reaction SiH3N(CH3)2* → N(CH3)2* + SiH3* on Ni-terminated δ-Ni2Si(100) (axes b < a < c) precovered with 5.7 Cl per nm², surface cell area 1.05 nm² | RPBE//rev-vdW-DF2 (remark: the layer rearranges into a higher form than its reference, and a lower one may exist) | energy of the transition state relative to the gas-phase reactant: 0.89 eV | energy of the transition state less that on the clean surface, both relative to the gas: 0.98 eV
reaction Ti(CH3)2Cp2* → Ti(CH2)(CH3)Cp2* + H* on Si-terminated C54-TiSi2(111) precovered with 5.5 I per nm², surface cell area 1.82 nm² | RPBE//rev-vdW-DF2 (remark: the layer rearranges into a higher form than its reference, and a lower one may exist) | energy of the transition state relative to the gas-phase reactant: 2.77 eV | energy of the transition state less that on the clean surface, both relative to the gas: 1.58 eV
the reaction CH3CH2I* → CH2CH2I* + H* on Mo(110) precovered with 2.3 (EtCp) per nm², 1.75 nm² cell | RPBE//rev-vdW-DF2 (remark: the path may rise further; any barrier to entering the layer is left out; only an estimate, as no saddle converged; a reactant or product has no intact minimum; further bonds break past the saddle) | energy of the transition state relative to the gas-phase reactant: 1.06 eV
surface reaction TaBr₅_ad → TaBr₄_ad + Br_ad on Si-terminated TaSi₂(101̄2) in the presence of 13.8 coadsorbed H per nm², surface cell area 1.53 nm² | optB88-vdW//rev-vdW-DF2 (remark: the same calculation in rev-vdW-DF2 missed its lab check on clean surfaces' barriers; any barrier to entering the layer is left out) | energy of the transition state relative to the gas-phase reactant: -0.54 eV
the reaction Ru(acac)2(CO)2* → Ru(acac)2(CO)* + CO* on Ru(10-15) precovered with 5.9 O per nm², 1.69 nm² cell, acac: acetylacetonate | rev-vdW-DF2 (remark: this method missed its lab check on clean surfaces' barriers; the layer rearranges into a higher form than its reference, and a lower one may exist; the search may have missed a lower arrangement of the layer; any barrier to entering the layer is left out) | energy of the transition state relative to the gas-phase reactant: -1.86 eV
reaction Rh(C2H4)2(acac)* → Rh(CH3C(O)CHC(CH2)O)(C2H4)2* + H* on Rh(111) precovered with 6.4 CH3 per nm², 1.57 nm² cell, acac: acetylacetonate | r2SCAN+rVV10//rev-vdW-DF2 (remark: the same calculation in rev-vdW-DF2 missed its lab check on clean surfaces' barriers; the barrier may be too high, as the path starts above the reactants' lowest state; any barrier to entering the layer is left out; the slab's lower magnetic state isn't used) | energy of the transition state relative to the gas-phase reactant: -0.32 eV
surface reaction Al(CH₃)₂Cl(ads) → Al(CH₃)₂(ads) + Cl(ads) on Al/Sc-terminated Al₃Sc(111) initially covered with 7.7 Br adatoms per nm², surface cell area 1.16 nm² | r2SCAN+rVV10//rev-vdW-DF2 (remark: the same calculation in rev-vdW-DF2 missed its lab check on clean surfaces' barriers; the saddle has no imaginary mode on a rigid slab; any barrier to entering the layer is left out; the saddle is mainly another motion than the bond's breaking) | energy of the transition state relative to the gas-phase reactant: 0.47 eV
reaction Al(C2H5)2(EtCp)* → Al(C2H5)2* + (EtCp)* on Al/Ru-terminated RuAl(110) | optB88-vdW//rev-vdW-DF2 (remark: the same calculation in rev-vdW-DF2 missed its lab check) | energy of the transition state relative to the gas-phase reactant: -2.90 eV
dissociation of adsorbed Al(acac)(CH₃)₂ into adsorbed Al(acac)(CH₃) and CH₃ on Pt(111), acac: acetylacetonate | r2SCAN+rVV10//rev-vdW-DF2 (remark: the same calculation in rev-vdW-DF2 missed its lab check) | energy of the transition state relative to the gas-phase reactant: -1.98 eV
the reaction CH3CH2I* → CH2CH2I* + H* on Ir(111) precovered with 1.9 (MeCp) per nm², 1.61 nm² cell | rev-vdW-DF2 (remark: this method missed its lab check on clean surfaces' barriers; any barrier to entering the layer is left out; further bonds break past the saddle) | energy of the transition state relative to the gas-phase reactant: -0.56 eV
the reaction AlH3(N(CH3)3)* → AlH3* + N(CH3)3* on Al-terminated γ-TiAl(110) precovered with 7.3 Br per nm², 1.37 nm² cell | r2SCAN+rVV10//rev-vdW-DF2 (remark: the same calculation in rev-vdW-DF2 missed its lab check on clean surfaces' barriers; the layer has a lower arrangement that the search missed; the barrier may be too high, as the path starts above the reactants' lowest state; the saddle has no imaginary mode on a rigid slab; the surface itself rearranges; counts from the reactant's rearranged layer; the top may be too high, as its layer is in a higher form than the reactant's; may include a further rebuilding of the surface; any barrier to entering the layer is left out; the slab's lower magnetic state isn't used) | energy of the transition state relative to the gas-phase reactant: -1.00 eV
reaction SiH3N(CH3)2* → SiH2N(CH3)2* + H* on Si-terminated IrSi(011) (axes b < a < c) precovered with 3.8 PF3 per nm², surface cell area 1.57 nm² | rev-vdW-DF2 (remark: this method missed its lab check on clean surfaces' barriers; the layer rearranges into a higher form than its reference, and a lower one may exist; any barrier to entering the layer is left out) | energy of the transition state relative to the gas-phase reactant: -0.35 eV
Al(C₂H₅)₃* → Al(C₂H₅)₂* + C₂H₅* on iPr-amd-precovered (1.2 nm⁻²) Al/Ni-terminated NiAl(110), 1.64 nm² cell, iPr-amd: N,N'-diisopropylacetamidinate | rev-vdW-DF2 (remark: this method missed its lab check on clean surfaces' barriers; an earlier saddle may be higher) | energy of the transition state relative to the gas-phase reactant: -0.34 eV
the reaction MoO2Cl2* → MoOCl2* + O* on Si-terminated Mo3Si(110) precovered with 17.7 Mo per nm², 1.35 nm² cell | RPBE//rev-vdW-DF2 (remark: the barrier may be far too high, as the path may not begin at the reactant's lowest pose) | energy of the transition state relative to the gas-phase reactant: -4.94 eV
I loss from AlI₃* to give AlI₂* and I* on the Al-terminated (001) facet of θ-CuAl₂ already covered by 8.2 Cl adatoms per nm², surface cell area 1.46 nm² | optB88-vdW//rev-vdW-DF2 (remark: the same calculation in rev-vdW-DF2 missed its lab check on clean surfaces' barriers; the surface itself rearranges; the layer rearranges into a higher form than its reference, and a lower one may exist; any barrier to entering the layer is left out) | energy of the transition state relative to the gas-phase reactant: -0.29 eV
scission of SiH₃N(CH₃)₂* into N(CH₃)₂* and SiH₃* on Si-terminated MoSi₂ (112) in its tetragonal form, precovered with 16.9 silicon atoms per nm², surface cell area 1.24 nm² | rev-vdW-DF2 (remark: this method missed its lab check on clean surfaces' barriers; the layer has a lower arrangement that the search missed; the surface itself rearranges; the layer rearranges into a lower form than its reference) | energy of the transition state relative to the gas-phase reactant: -0.73 eV | energy of the transition state less that on the clean surface, both relative to the gas: 0.11 eV
reaction Al(N(CH3)2)2(Cp)* → Al(N(CH3)2)(Cp)* + N(CH3)2* on Al/Cu-terminated η2-CuAl(001) (axes b < c < a) | optB88-vdW//rev-vdW-DF2 (remark: the same calculation in rev-vdW-DF2 missed its lab check) | energy of the transition state relative to the gas-phase reactant: -2.57 eV